Computed values

r²SCAN+rVV10 gives initially bare ZrN(100), after adsorbing 7.2 I per nm² (0.84 nm² cell) (remark: from a provisional projection) a mean I-Zr ICOHP (added I bonded to 2 Zr) of -2.43 eV and a mean I-Zr bond order ICOBI (added I bonded to 2 Zr) of 0.53.